Simulation summary

We ran r2SCAN on EuPtSi (P213) and found that its E_f is -1.14 eV atom⁻¹. When orthorhombic EuIrSn₂ (Cmcm, No. 63) is calculated with r2SCAN, the E_f is -0.66 eV atom⁻¹. When orthorhombic AgScSnSe₄ (Imma, No. 74) is calculated with r2SCAN+rVV10, the E_f is -0.91 eV atom⁻¹. When hexagonal La₃CdAlS₇ (P6₃, No. 173) is calculated with r2SCAN, the E_f is -1.99 eV atom⁻¹. We ran r2SCAN on SrRh6As4 (P-6m2) and found that its E_f is -0.68 eV atom⁻¹. We ran r2SCAN on tetragonal strontium metatantalate (SrTa₂O₆) (P4/mmm, No. 123) and found that its E_f is -3.27 eV atom⁻¹. We ran r2SCAN on MgSiO3 post-perovskite (Cmcm) and found that its E_f is -2.82 eV atom⁻¹. Experiment gives Mg2Si2O6 (enstatite, Pbca) a formation enthalpy of -3089.4 kJ/mol (298 K). When Li3BS3 (Pnma) is calculated with r2SCAN, the E_f is -1.18 eV atom⁻¹. When tetragonal RbCaFe₄As₄ (P4/mmm, No. 123) is calculated with r2SCAN, the E_f is -0.47 eV atom⁻¹. We ran r2SCAN+rVV10 on hexagonal moly disulfide (MoS₂) (P6̄m2, No. 187) and found that its E_f is -0.98 eV atom⁻¹. When MoS2 (P63/mmc) is measured, the formation enthalpy is -65.8 kcal/mol (298 K). When BaVF6 (P-1) is calculated with r2SCAN+U, the E_f is -3.56 eV atom⁻¹. When monoclinic La₂NiTiO₆ (P2₁/c, No. 14) is calculated with r2SCAN+U, the E_f is -3.25 eV atom⁻¹. We ran r2SCAN on Ruddlesden–Popper NaLaTiO₄ and found that its E_f is -3.24 eV atom⁻¹. We ran r2SCAN+rVV10 on monoclinic AgAlP₂S₆ (C2, No. 5) and found that its E_f is -0.54 eV atom⁻¹. We ran r2SCAN on AgPSe (Pnma) and found that its E_f is -0.08 eV atom⁻¹. When triclinic Pb(AsF₆)F (P1̄, No. 2) is calculated with r2SCAN+rVV10, the E_f is -2.49 eV atom⁻¹.